r²SCAN on HSE06 geometries run on h-BN (P6_3/mmc, no. 194), complex formed by a beryllium dopant on a boron site and a vacancy on the nitrogen sublattice, at the measured lattice, charge +1, spin 1/2, about Cs symmetry, nucleus: B with 3 N at 1.42 to 1.45 Å, 2.53 Å from the atom with the most spin (remark: this charge is never the stable one; in a test radical the isotropic part was over 25% off the all-electron value) finished: a_iso(¹¹B) = 24.9 MHz, b(¹¹B) (A∥ = a + 2b) = 1.66 MHz